Tl2SeCl2Br4(101) slab [I4/m], slab thickness = 5.8 Å; LDA; electron affinity (EA): 4.87 eV
Sn2Te5(100) slab [C2/m], slab thickness = 11.7 Å; HSE06; calculated Eg^dir: 1.350 eV
Al3B2P4As [Cm]; PBEsol; lowest optical-branch frequency at the BZ center (negative for an imaginary mode): 82.27 cm^-1
Nb3VRu4 [P4/mmm], neutral vanadium-site vacancy, 32-atom supercell, referenced to the pure elements; PET-OMat-S (machine-learned potential); energy of formation: 2.15 eV
Ti6IrPd [Pm-3]; HISS; N(E) within ~0.4 eV of EF: 0.880 states/eV per atom
Pd5Ni2 [I4/mmm], (100) surface, 4.0 Å film; SevenNet-0 (machine-learned potential); specific surface energy: 1.64 J/m²
ZrTi3Ge3Si5 [P2], Ga substituting for Ge (next to 2 Ge, 7 Si, 3 Ti and 2 Zr), 1 in 9; PBEsol; N(E) within ~0.4 eV of EF: 0.396 states/eV per atom
Sr2Mn4SiGe3 [Amm2]; SevenNet-l3i5 (machine-learned potential) (remark: doubtful: it relaxed to a cell whose proportions differ from the given one's by over 8%); bulk modulus: 55 GPa